Computed values

r²SCAN predicts that K3Zn2PdF9 (P-3m1, #164) has a me* (∥ ab) of 2.5 m₀ and a conduction-band effective mass along c of 4.4 m₀.

r²SCAN+U gives LaMn4O(BO3)3 (Cm) a conduction-band effective mass along c of 0.46 m₀, an electron effective mass me* along the b direction of 0.52 m₀ and an effective electron mass along a* of 0.64 m₀.

r²SCAN+U predicts that Cs2NaMnO4 (P21/m, #11) has an electron effective mass me* along the b direction of 9.2 m₀, an effective electron mass at 17° to the [101] direction of 12 m₀ and a conduction-band effective mass along the [10−1] axis of 31 m₀.

r²SCAN+rVV10 gives C2H8CaO6P2 (C2/c, #15) an electron effective mass me* along the b direction of 0.56 m₀, an electron effective mass me* at 3° from c of 0.58 m₀ and a conduction-band effective mass 3° off the bc-plane normal of 0.64 m₀.

r²SCAN+rVV10 gives C12H10O12Pb3 (C2/c, #15) an electron effective mass along the a axis of 1.7 m₀, an electron effective mass me* along the b direction of 4.3 m₀ and an electron effective mass perpendicular to the ab plane of 4.5 m₀.

r²SCAN gives KNa2HfF8 (P2/m, #10) an electron effective mass along the a axis of 10 m₀.

r²SCAN gives NaH2PO4·2H2O (P212121, #19) an electron effective mass along the a axis of 0.52 m₀, an electron effective mass me* along the b direction of 0.54 m₀ and a conduction-band effective mass along c of 0.55 m₀.

r²SCAN+rVV10 gives YAgCl4 (P2/m) an electron effective mass me* along the b direction of 0.52 m₀ and an electron effective mass along the a axis of 6.6 m₀.